Simulation summary

At the r2SCAN0 level, a copper-for-titanium substitution (CuTi) in ilmenite-type MgTiO3 (site fraction 1/14) (remark: doubtful: the run may have ended in a false, metastable or unconverged electronic or spin state) shows a calculated maximum gap around the Fermi energy of 2.588 eV, a calculated energy separation between the highest filled and lowest empty states of 0.000 eV and a maximum site-projected spin moment of 0.941 μ_B. Experiment gives undoped MgTiO3 (geikielite, R-3) a band gap of 3.7 eV.
According to r2SCAN meta-GGA, Sb substituting for Te (next to 3 Hg and 1 Zn) in Hg2Zn2S3Te (Pm) (1 in 4) has a unit-cell edge length a of 7.124 Å, a lattice parameter b of 4.042 Å, a c of 13.70 Å, a mean distance between the dopant and its 4 nearest neighbours of 2.650 Å and a ΔV/V (per-atom volumes) of -0.558 %.
At the DFT (PBEsol) level, a silver-for-iron substitution (AgFe) in cubic Co2FeSi (Fm-3m) (site fraction 1/8) shows a unit-cell edge length a of 5.581 Å, a mean distance between the dopant and its 8 nearest neighbours of 2.522 Å and a ΔV/V (per-atom volumes) of 1.660 %.
At the DFT (PBEsol) level, tetragonal SnGe2(1 0 0) surface (I-4m2) (hydrogen-terminated film, 8.4 Å thick) shows an E_surf with the bulk solid and H2 molecules as reference states of 0.377 J m-2.
According to vdW-DF2, hexagonal HfCu2 (P6/mmm) has a DOS within ~0.4 eV of EF of 0.541 states/eV per atom.
At the AM05 level, a barium-for-lutetium substitution (Ba_Lu) in scheelite-type LuVO4 (site fraction 1/4) shows a M_tot per cell of 0.960 μ_B and a maximum site-projected spin moment of 0.221 μ_B.
At the DFT (PBEsol) level, a neutral Hg-on-Cd antisite (site 4 of 5) in Cd5Hg2ZnS8 (P1) (32-atom cell, from the pure elements) shows an energy of formation of 0.91 eV.
According to HSE06 hybrid DFT, tetragonal CsCuF3 (P4/mbm) has a maximum site-projected spin moment of 0.826 μ_B.
According to PET-OMat-S (machine-learned potential), neutral antisite indium on the tantalum sublattice (InTa) in monoclinic BaInTaO5 (C2/c) (32-atom simulation cell, with respect to the elemental phases) has an energy of formation of 9.04 eV.
According to HSE06 hybrid DFT, Bi substituting for Sb in HfPdSb (Pnma) (1 in 8) has a DOS within ~0.4 eV of EF of 0.300 states/eV per atom.
At the AM05 level, tetragonal Tl2HgGeTe4 (I-42m) shows a calculated band-gap energy of 0.31 eV.
At the HSE06 hybrid DFT level, a neutral vacancy on the chlorine sublattice (VCl) in a sheet of AsSeCl (36-atom supercell) shows a calculated maximum gap around the Fermi energy of 0.812 eV, a M_tot per cell of 1 μ_B and a maximum site-projected spin moment of 0.100 μ_B.